Computed values

Formula  Space group  Functional  Result
Sc4Ir2PtZn  R-3m  DFT-r2SCAN  Vzz at the Zn nucleus -0.15 ×10²¹ V/m²; EFG asymmetry (Zn) 0.00; magnitude of the Zn quadrupole coupling constant 0.451 MHz; maximum zinc nuclear quadrupole resonance (NQR) frequency 0.135 MHz
PuCoBC  P4/nmm  DFT-r2SCAN  free-carrier plasma frequency 2.35 eV; vF,rms 1.82 ×10⁵ m/s; ρλ 22.9 ×10⁻¹⁶ Ω m²; smallest principal plasma frequency 1.68 eV; max. plasma freq. 2.62 eV; ρλ along the most favorable axis 19.7 ×10⁻¹⁶ Ω m²
ZnPtCl6  C2  r2SCAN+rVV10  average Zn Bader charge 1.21 e; average Pt Bader charge 1.08 e; average Cl Bader charge -0.38 e
CaLaRhCu  Amm2  DFT-r2SCAN  NN Rh–Cu separation 2.63 angstrom; NN La–Rh separation 2.97 angstrom; NN Ca–Cu separation 3.00 angstrom
Sr3Pt8Au  R3m  DFT-r2SCAN  average Bader volume of Sr 16.1 Å3; average Bader volume of Pt 20.0 Å3; average Bader volume of Au 21.5 Å3
LaPt2Au10  Fmmm  DFT-r2SCAN  DOS at EF 0.35 per eV per atom
NiPt2Sn4  R-3m  DFT-r2SCAN  ε″ (interband, 0.5 eV) 25; ε″ (interband, 0.75 eV) 39; ε″ (interband, 1 eV) 34; ε″ (interband, 1.25 eV) 21; ε″ (interband, 1.5 eV) 20; ε″ (interband, 2 eV) 19
RbF4  P1  r2SCAN shifted to the HSE06 gap  calculated absorption threshold measured from the band-gap energy 0.00 eV; photon energy at which the direct absorption coefficient reaches 10 μm⁻¹ 3.89 eV; direct optical absorption coefficient α at λ = 589 nm 0.00 per μm; theoretical maximum power conversion efficiency of a 0.5 μm thick solar cell from direct absorption 0.2 %